Crystal & Symmetry & Method & Result \\
\hline
CoNbO$_4$ & C2/m, no. 12 & r²SCAN+rVV10 & density 5.13 g/cm³; energy above competing phases 54 meV/atom; cohesive energy 6.09 eV/atom \\
indium antimonate & Cmmm, no. 65 & HSE06+D3 & theoretical band gap 2.78 eV \\